DFT results

diamond cubic Si in Fd-3m, Pt on Si's site next to S on Si's site, charge -1, spin 1/2, about Cs symmetry, nucleus: Si with 3 Si at 2.34 to 2.52 Å, 1 S at 2.66 Å and 1 Pt at 2.79 Å, 2.79 Å from the atom with the most spin by DFT-HSE06 (remark: this charge is never the stable one) → net spin on the atom (in its Voronoi cell) 0.004 electrons, net s spin on the atom (in its PAW sphere) -0.002 electrons, net p spin on the atom (in its PAW sphere) -0.003 electrons, net d spin on the atom (in its PAW sphere) 0.001 electrons
HfZrO4 in Pc, Ta on Hf's site next to interstitial H, polar orthorhombic phase, Hf and Zr in alternate (001) planes, charge -1, spin 1/2, about C1 symmetry, nucleus: Ta with 1 H at 1.82 Å and 7 O at 2.01 to 2.75 Å, part of the defect and with the most spin by PBEsol on HSE06 geometries → net spin on the atom (in its Voronoi cell) 0.551 electrons
monoclinic hafnium oxide, nearest-neighbor Sr<sub>Hf</sub>–H<sub>i</sub> pair, charge 0, spin 1/2, about C1 symmetry, nucleus: Hf with 7 O at 2.02 to 2.44 Å, 2.03 Å from the atom with the most spin by DFT-HSE06 (remark: this charge is never the stable one) → net spin on the atom (in its Voronoi cell) -0.015 electrons, net s spin on the atom (in its PAW sphere) -0.001 electrons, net p spin on the atom (in its PAW sphere) -0.001 electrons, net d spin on the atom (in its PAW sphere) -0.015 electrons
zinc-blende gallium phosphide, nearest-neighbor Si<sub>Ga</sub>–Te<sub>P</sub> pair, charge +1, spin 1/2, about C3v symmetry, nucleus: P with 4 Ga at 2.36 to 2.37 Å, 5.88 Å from the atom with the most spin, mean of 6 alike by PBEsol on HSE06 geometries (remark: this charge is never the stable one) → net spin on the atom (in its Voronoi cell) 0.006 electrons
4H-silicon carbide, nearest-neighbor S<sub>C</sub>–O<sub>i</sub> pair, 4H polytype, charge +1, spin 1/2, on the quasi-cubic site of C, about C1 symmetry, nucleus: Si with 1 O at 1.78 Å and 4 C at 1.90 to 1.95 Å, 1.9 Å from the atom with the most spin by PBEsol on HSE06 geometries (remark: this charge is never the stable one) → net spin on the atom (in its Voronoi cell) -0.005 electrons
cubic yttrium oxide in Ia-3, no. 206, nearest-neighbor F<sub>O</sub>–Zr<sub>Y</sub> pair, charge -1, spin 1/2, on the Y site with 6 O at a mean 2.28 Å, about C1 symmetry, nucleus: Y with 6 O at 2.23 to 2.36 Å, 3.76 Å from the atom with the most spin by DD-PBE0 on HSE06 geometries → net spin on the atom (in its Voronoi cell) 0.117 electrons
HfSiO<sub>4</sub> (hafnium silicate) in I4<sub>1</sub>/amd, no. 141, nearest-neighbor Si<sub>Hf</sub>–Si<sub>Hf</sub> pair, charge +3, spin 3/2, about C1 symmetry, nucleus: Si with 4 O at 1.60 to 1.70 Å, 1.7 Å from the atom with the most spin by DFT-HSE06 → net spin on the atom (in its Voronoi cell) -0.005 electrons, net s spin on the atom (in its PAW sphere) -0.004 electrons, net p spin on the atom (in its PAW sphere) -0.009 electrons, net d spin on the atom (in its PAW sphere) 0.002 electrons
hexagonal lanthanum oxide in P-3m1, no. 164, nearest-neighbor Hf<sub>La</sub>–V<sub>O</sub> pair, charge -3, spin 1, on the O site with 4 La at a mean 2.39 Å, about Cs symmetry, nucleus: La with 7 O at 2.36 to 2.79 Å, 3.69 Å from the atom with the most spin by DFT-HSE06 (remark: the ground state is unsure) → net spin on the atom (in its Voronoi cell) 0.140 electrons, net s spin on the atom (in its PAW sphere) 0.003 electrons, net p spin on the atom (in its PAW sphere) 0.008 electrons, net d spin on the atom (in its PAW sphere) 0.036 electrons, net f spin on the atom (in its PAW sphere) 0.017 electrons
rutile tin dioxide, Ag<sub>Sn</sub>, charge -1, spin 1, about D2h symmetry, nucleus: Sn with 6 O at 2.02 to 2.08 Å, 3.71 Å from the atom with the most spin, mean of 4 alike by PBEsol on HSE06 geometries → net spin on the atom (in its Voronoi cell) 0.002 electrons
m-zirconia, nearest-neighbor La<sub>Zr</sub>–V<sub>O</sub> pair, charge -2, spin 1/2, on the O site with 3 Zr at a mean 2.09 Å, about C1 symmetry, nucleus: Zr with 6 O at 2.05 to 2.35 Å, 3.31 Å from the atom with the most spin by r²SCAN on HSE06 geometries → net spin on the atom (in its Voronoi cell) -0.019 electrons